Computed values

Crystal  Symmetry  System  Theory  Remark  Result
GaN(0001) with 0.75 ML OH and 0.25 ML H2O on the top-layer Ga atoms  -  band of the O-H stretch of hydrogen-bonded OH2 bonded to Ga (the 5th highest in wavenumber of 5 such; one mode per cell), 1.0 nm² cell  rev-vdW-DF2  the slab has an unscreened polarization field  mean internuclear distance r of the bonds taking part in the stretch 1.038 Å
La/Nb co-doped tetragonal HfO2 (P42/nmc) with 6.25% La and 6.25% Nb on the cation sites  -  clamped to the polar phase's (001) plane at -2% biaxial strain, in its own lowest orientation, one quasi-random Hf28La2Nb2O64 cell  LDA  not checked against measurements; the tetragonal cell is distorted, and is tetragonal only on average  tr(ε∞)/3 5.24
amorphous Ga2O3  -  O atom (bonded to 3 Ga; 1.99 Å from the defect) at interstitial H (charge +1; as a hydroxyl; nearest metals Ga at 2.5 Å, Ga at 2.7 Å, Ga at 2.8 Å, Ga at 2.8 Å and Ga at 2.8 Å)  r²SCAN  such values missed their lab check; a learned potential made the glass  ¹⁷O quadrupolar coupling constant C_Q 4.27 MHz; η (EFG) 0.61
2H-MoS2  P63/mmc  Sr on Mo's site  DD-RSH-CAM  this charge state isn't settled  Sr–S nearest-neighbour bond length for charge -4 2.65 Å; magnitude of the Sr displacement from its lattice site for defect charge -4 0.05 Å
In-Zn-O in the amorphous phase (In:Zn at. ratio 2:1)  -  Zn atom (bonded to 4 O; 3.80 Å from the defect) at an O vacancy holding two H (charge 0; as two H on metals; the missing O was bonded to 4 In; nearest metals In at 2.1 Å, In at 2.2 Å, In at 2.7 Å, In at 3.0 Å and In at 3.5 Å)  HSE06 on r²SCAN geometries  such values missed their lab check; a learned potential made the glass; the structure isn't a minimum in HSE06  electric quadrupole interaction constant C_Q(⁶⁷Zn) -15.3 MHz
3C-SiC  F-43m, #216  hydrogen in an interstitial position, charge +1, no free-carrier scattering, 1e20 defects/cm³  r²SCAN + T-matrix and Boltzmann transport  this method missed its lab check on dopants that give free carriers; the defect's scattering is probably a little low; rough, as an atom is too loosely held to be harmonic; its structure depends on the supercell's size  κ_lat at room temperature with defect-induced IFC changes alone (defect mass set to zero) 202 W/m·K
CH2CHCH adsorbed at the Si-terminated (011) face of MnP-structured RhSi, with axes b < a < c  -  -  optB88-vdW//rev-vdW-DF2  the same calculation in rev-vdW-DF2 missed its lab check  formation energy referenced to gas-phase CH4 and H2 2.53 eV
sapphire (Al2O3)  -  substitutional carbon on the aluminum site paired with substitutional carbon on the aluminum site, in its lowest form at each charge  HSEsol  the supercell may bias an open shell's anisotropy; not checked against measurements  slope of defect formation energy vs. (001) biaxial tensile strain, charge state +3, Fermi level at VBM 346 meV/%; strain derivative of the defect formation energy for uniaxial stress along [100] (tensile strain positive), charge state +3, EF at the VBM, minimum over defect orientations 88 meV/%; max. dE_f/dε over orientations (uniaxial stress ∥ [100], tensile ε > 0, q = +3, EF = E_VBM) 148 meV/%
N2* ⟶ 2 N* on Al3Ta(110) with Al termination  -  -  harmonic transition-state theory on RPBE//rev-vdW-DF2  the reactant is unbound in this method, so this means little  log10(kf/s⁻¹) at 200 °C 11.2; log10(kf/s⁻¹) at 300 °C 11.5; log10(kf/s⁻¹) at 400 °C 11.8
ionization of aqueous C4H6O5 to C4H5O5⁻ and H⁺  -  ligand, in any protonation state: L-malate  ωB97M-V/SMD//B3LYP-D4 with 12 explicit outer waters plus a DLPNO-CCSD(T) correction found without them  the method's mean absolute error on like measurements is 1.0 log units  pKa value at 25 °C 6.7
gas-phase dissociation BMeCl2⁺ → BCl2 + CH3⁺  -  -  ωB97M-V//ωB97X-D3(BJ)  not checked against measurements  energy change on dissociation at 0 K 3.46 eV
hydrogenated a-SiCN containing 21 atom % H (Si46N32C26H28 supercell)  -  one CO2 molecule  r²SCAN+rVV10  not checked against measurements; the glass is a bond-switching model; for the intact gas, which may also react with the glass; in some cells counted from a lower form of the glass  solution energy at the most stable site (relative to the free gas, negative if bound, median of 5 cells) -0.44 eV; median of the minimum-energy-site solution energies of 5 cells (ZPVE included, free gas as reference, negative means bound) -0.42 eV
bare (110) face of tungsten  -  reaction Ru(EtCp)2 → Ru(EtCp)* + EtCp* (Ru(EtCp)2 = bis(ethylcyclopentadienyl)ruthenium) at a full inhibitor layer of butanal (bound by butanal → C4H7O* + ½ H2; 4.0 per nm²), 1.48 nm² cell  r²SCAN+rVV10  not checked against measurements; from a constrained structure, not a true saddle; the inhibitors move aside, over an unknown barrier  apparent barrier (transition state vs. separated reactants) 5.09 eV; activation energy from the adsorbed state 5.77 eV; TS energy on the inhibited surface relative to that on the uninhibited surface, each at its best site 8.50 eV
the gas-phase protolysis SiCl4 + H2O → SiCl3OH + HCl  -  -  CCSD(T)//ωB97X-D3(BJ)  the same calculation in ωB97M-V missed its lab check on activation energies  Δ‡H at 298 K (singlet PES, referenced to separated reactants) 95.8 kJ mol⁻¹
OH-terminated amorphous HfO2 (6.7 OH nm⁻²)  -  reaction O-H* + HfCl4 → O-HfCl3* + HCl, 1.19 nm² cell  r²SCAN+rVV10  one patch of a glass that a learned potential made  Bader atomic charge of the Hf atom taking part in the reaction, at the transition state 2.51 e; Bader atomic charge of the Cl atom taking part in the reaction, at the transition state -0.53 e
Mo(C2H5)Cl3···Zn(C2H5)Cl product complex formed by gas-phase ligand exchange between MoCl4 and Zn(C2H5)2  -  triplet  ωB97M-V//ωB97X-D3(BJ)  not checked against measurements  relative enthalpy at 298 K (vs. separated reactants) -144.9 kJ mol⁻¹
initially bare ZrO2(-111) (monoclinic phase) + 1.5 HF/nm² adsorbed  -  1.33 nm² cell  r²SCAN+rVV10  -  q_F from Bader charge analysis, averaged over added F with 1 Zr in the first coordination shell -0.78 e; d_F-Zr (avg.), added F bound to 1 Zr 2.059 Å
Cl-covered Si(001)-2×1, with one P atom just under the site  -  reaction H(g) + Cl* → HCl(g) (abstraction by a radical) at a surface Si atom, 2.36 nm² cell  r²SCAN+rVV10  -  zero-point correction to Ea from the adsorbed state -0.01 eV; zero-point correction to ETS, with the separated reactants as the zero of energy 0.02 eV; ZPE correction to the adsorption energy of the unreacted adsorbed state 0.03 eV; change in the reaction energy on including ZPE, for separated reactants going to separated products 0.13 eV
the reaction CH2CO* → CH2C* + O* on Ni(111)  -  -  harmonic transition-state theory on RPBE//rev-vdW-DF2  -  log10(kf/s⁻¹) at 200 °C 1.3; log10(kf/s⁻¹) at 300 °C 3.3; log10(kf/s⁻¹) at 400 °C 4.7; log₁₀(k_−1/s⁻¹), reverse step, per site with θ = 1 for each reacting adsorbate, T = 300 °C 0.1; log10 of the reactive sticking probability at 300 °C -11.0
Σ5 (210) symmetric tilt grain boundary about the [001] axis in L12 Al3Sc, with Co substituting for Sc  -  0.89 solute atoms per nm²  PBEsol + Landauer transport  the same calculation in r2SCAN missed its lab check on pure metals' clean boundaries; may not be converged  change in specific resistance relative to the clean grain boundary 0.48 fΩ m²; Sharvin-corrected specific resistance 1.96 fΩ m²; average probability of electron reflection 53.1 %; Landauer conductance per unit area 0.2715 ×10¹⁵ S/m²
β-Si3N4  P63/m, #176  oxygen in an interstitial position paired with hydrogen in an interstitial position, net spin 0 μB at charge +1 and 1 μB at charge 0  DD-r²SCAN  one charge is never the lowest (negative U); from an extrapolated curve; such barriers missed their lab check, and real ones can be far lower  classical thermal barrier for electron capture from the 1D configuration-coordinate model, starting charge state +1 0.17 eV; nonradiative electron capture barrier in the Marcus approximation, charge state +1 before capture 0.21 eV; activation barrier for capture of a hole at charge 0, Marcus model 0.28 eV
anatase TiO2 supercell of 8 formula units with 2 In substituting for Ti and 2 Cl for O  -  lowest arrangement found, stress-free, space group Cm, the ideal anatase cell's axes a ≤ b  PBEsol  the same calculation in PBEsol on the r2SCAN+rVV10 structure missed its lab check; the anatase cell is probably only metastable  high-frequency dielectric constant along a 5.05; electronic dielectric constant ε∞ along b 4.56; cc component of the high-frequency dielectric tensor ε∞ 4.96
bare (111) face of copper  -  HfCl4 adsorbed on a full inhibitor layer of pyridine (bound by pyridine → C5H4N* + ½ H2; 4.7 per nm²), 1.48 nm² cell  r²SCAN+rVV10  not checked against measurements  energy of molecular adsorption, with negative values meaning bound -0.38 eV
reaction RuF2(CO)(g) + e⁻ → RuF(CO)⁺(g) + F(g) + 2e⁻  -  -  ωB97M-V//ωB97X-D3(BJ)  not checked against measurements; a ground state's spin is unsure  thermochemical threshold at 0 K 12.86 eV
In2O3 with an amorphous structure  -  In atom (bonded to 6 O; 3.73 Å from the defect) at an O vacancy holding two H (charge 0; as two H on metals; the missing O was bonded to 4 In; nearest metals In at 2.0 Å, In at 2.2 Å, In at 2.3 Å, In at 2.6 Å and In at 3.7 Å)  LAK on r²SCAN geometries  such values missed their lab check, which had only other elements; a learned potential made the glass  ¹¹⁵In nuclear quadrupole coupling constant (C_Q) -109 MHz
pair of neutral Li and Sb atoms in vacuum  -  lowest electronic state found, relative to the separate atoms  scalar-relativistic MP2  not checked against measurements  E_int at R = 1.4 Å 8.232 eV; E_int at R = 1.5 Å 5.997 eV; E_int at R = 1.6 Å 4.222 eV; E_int at R = 1.8 Å 1.605 eV; E_int at R = 2 Å 0.087 eV; E_int at R = 2.2 Å -0.822 eV
the gas-phase dissociative ionization e⁻ + CH3CHF2 → CHF2CH2 + H⁺ + 2 e⁻  -  parent molecule: 1,1-difluoroethane  ωB97M-V//ωB97X-D3(BJ)  -  thermochemical threshold at 0 K 17.89 eV
wurtzite Ga0.75Sc0.25N with B on 8.33% of the cation sites  -  stress-free, one quasi-random Ga32Sc12B4N48 cell, single domain  HSE06  the same calculation in r2SCAN+rVV10 missed its lab check  piezoelectric tensor component d33 8.2 pm/V; piezoelectric tensor component d31 -3.3 pm/V; piezoelectric tensor component d15 -3.0 pm/V; film piezoelectric modulus d33,f under substrate clamping, along c 5.47 pm/V
reaction WF3Cl2(g) + e⁻ → WF2Cl2⁺(g) + F(g) + 2e⁻  -  -  PBE0-D3(BJ)//ωB97X-D3(BJ)  not checked against measurements  thermochemical threshold at 0 K 12.90 eV
reduced-density amorphous InGaZnO4 (ρ = 5.53 g cm⁻³)  -  Ga atom (bonded to 4 O; 2.87 Å from the defect) at interstitial H (charge -1; as a hydroxyl; nearest metals Zn at 2.5 Å, Zn at 2.5 Å, In at 2.6 Å, Ga at 2.7 Å and Ga at 2.9 Å)  r²SCAN  not checked against measurements; a learned potential made the glass; metals trap two of the electrons, and in HSE06 such forms are almost never as stable as charge +1; without the cell's charged background, about 0.2 eV higher per unit of positive charge; with the core hole its sign may differ  initial-state chemical shift of the Ga 1s binding energy from its mean in the defect-free film 0.17 eV; ΔEB(Ga 1s, initial state) with respect to the same site in the defect-free cell 0.13 eV
gaseous Zn(MeCp)⁺  -  singlet, cation of: (methylcyclopentadienyl)zinc  ωB97X-D3(BJ)  -  q_Hirshfeld(Zn) 0.82 e; Hirshfeld charge on the MeCp ligand 0.18 e
one Sn atom on free-standing pristine monolayer 1H-TaS2  -  at the transition state for passing through  rev-vdW-DF2  -  distortion energy of the sheet 5.92 eV